First-principles data

rock-salt strontium monotelluride by rSCAN => average volume per atom 38 Å^3/atom
VOF (vanadium(III) oxyfluoride) (space group R-3, #148) by LDA => average volume per atom 10 Å^3/atom
NaLiS2 (space group P63/mmc), -1.6% uniaxial strain along [1-100] by PET-OMAD-S (machine-learned potential) => average volume per atom 19 Å^3/atom
SnSiGeO₆ (space group P1, #1), (010) plane strained biaxially by +1.6% by PBEsol => average volume per atom 15 Å^3/atom